Crystal & Space group & Method & Remark & Energy of mixing from AgAuO2 and CuAuO2 in the P21/m structure [meV/atom] \\
\hline
CuAgAu2O4 & P21/m & BEEF-vdW & doubtful: it includes the strain energy of another functional's geometry & 24.05 \\